Calculated properties

crystal; symmetry; case; method; result
(11-20) rhombohedral NNp2Sb surface; R-3m, rhombohedral; 6.7-Å-thick slab; DFT (LDA); "DOS within ~0.2 eV of E_F 3.191 states/eV per atom; degree of spin polarisation around E_F 79.89 %"
hexagonal Hf5Sn4; P6_3/mcm, hexagonal; V_Sn^{×} (8-fold site), 36-atom host supercell; DFT-HSE06; DOS within ~0.4 eV of E_F 0.414 states/eV per atom